Simulation summary

Within PBEsol, MgHgSi2P4 [I-4, No. 82] is found to have a Debye temperature (elastic) of 366.6 K.
CaAuCu [Imm2, No. 44] was studied in PBEsol, where its Debye temperature (elastic) equals 221.2 K.
BeOsGe [I4mm, No. 107] was studied in N12, where its Debye temperature (elastic) equals 533.6 K.
PtSe [P42/mmc] was studied in PBEsol, where its Debye temperature (elastic) equals 178.9 K.
Within r²SCAN, BaK2HfSe3S [P1, No. 1] is found to have a Debye temperature (elastic) of 165.8 K.
Within PBEsol, Cs5F4Cl [C2/m, No. 12] is found to have a Debye temperature (elastic) of 150.2 K.
Within PBEsol, Mo5Pt3 [Cmmm, No. 65] is found to have a Debye temperature (elastic) of 414.7 K.
Within PBEsol, In2Al3As5 [I-4m2, No. 119] is found to have a Debye temperature (elastic) of 307.6 K.
Within PBEsol, LaO2 [C2/m, No. 12] is found to have a Debye temperature (elastic) of 397.6 K.
V10CoNi [C2/m, No. 12] was studied in MACE-MPA-0 (machine-learned potential), where its Debye temperature (elastic) equals 419.9 K.
HfIr2Cu [P4/mmm] was studied in LDA, where its Debye temperature (elastic) equals 350.6 K.
Within PBEsol, VMo2 [C2/m] is found to have a Debye temperature (elastic) of 462.1 K.
RbLiZnO2 [P3m1, No. 156] was studied in PBEsol, where its Debye temperature (elastic) equals 418.5 K.
AgBa2TlI6 [R3, No. 146] was studied in PBEsol, where its Debye temperature (elastic) equals 79.40 K.
Within MACE-MPA-0 (machine-learned potential), In3AlN2Sb2 [Pm, No. 6] is found to have a Debye temperature (elastic) of 211.9 K.
Within HSE06, Sr2MgAg [P4mm, No. 99] is found to have a Debye temperature (elastic) of 190.3 K.
Within PBEsol, TaNbW2 [Fm-3m, No. 225] is found to have a Debye temperature (elastic) of 305.7 K.
Within PBEsol, K2PdSe2 [Cmc2_1, No. 36] is found to have a Debye temperature (elastic) of 184.1 K.
GaAlS3 [R32, No. 155] was studied in PBEsol, where its Debye temperature (elastic) equals 444.9 K.
Within PBEsol, CsRbMg2Sb2 [P4mm, No. 99] is found to have a Debye temperature (elastic) of 178.2 K.
Within PET-MAD-S 1.6 (machine-learned potential), Cs2GeS3 [C2/m, No. 12] is found to have a Debye temperature (elastic) of 152.7 K.
MgIn2PbCl6 [R3] was studied in HSE06, where its Debye temperature (elastic) equals 135.3 K.
Within PET-OMAD-S (machine-learned potential), Ga2B3P5 [Imm2, No. 44] is found to have a Debye temperature (elastic) of 642.6 K.
Within PBEsol, TaNi2In [Fm-3m] is found to have a Debye temperature (elastic) of 309.2 K.